First-principles data

compound & space group & system & functional & result \\
\hline
gamma-TiCu & P4/nmm & +3% biaxial strain in the (110) plane & DFT-r2SCAN & density of states within about 0.2 eV of the Fermi level 0.589 states/eV per atom; mean Fermi velocity 3.932 10⁵ m/s; energy relative to the unstrained cell 19.80 meV/atom; mean in-plane stress, positive in tension 7.127 GPa \\
Ir$_{2}$CoNi & I$\bar{4}$m2 & - & PBEsol+SOC & density of states within about 0.2 eV of the Fermi level 1.293 states/eV per atom \\